{"compound": "tetragonal LaAuSb2", "space_group": "P4/nmm", "method": "PBE", "stiffness matrix element C11 [GPa]": 107, "stiffness matrix element C12 [GPa]": 46.4, "stiffness matrix element C13 [GPa]": 50.6, "stiffness matrix element C33 [GPa]": 81.1}
{"compound": "body-centered cubic Rb", "method": "BLYP", "remark": "from a calculation that gave no moduli", "stiffness matrix element C11 [GPa]": 2.4, "stiffness matrix element C12 [GPa]": 2.4, "stiffness matrix element C13 [GPa]": 2.4, "stiffness matrix element C33 [GPa]": 2.4, "stiffness matrix element C44 [GPa]": 1.5, "stiffness matrix element C66 [GPa]": 1.5, "experiment": "C11 = 2.96 GPa (cubic, single crystal, 170 K), C12 = 2.45 GPa (single crystal, 298 K), C44 = 1.71 GPa (cubic, single crystal, 170 K)"}